gas-phase dissociative electron attachment e⁻ + Co(C2Me2)(CO)2(NO) → Co(C2Me2)(CO)(NO)⁻ + CO, C2Me2: 2-butyne; B2GP-PLYP-D3(BJ)//ωB97X-D3(BJ) (remark: not checked against measurements; the double hybrid and the other functionals disagree); minimum energy thermochemically required for the reaction at 0 K 1.01 eV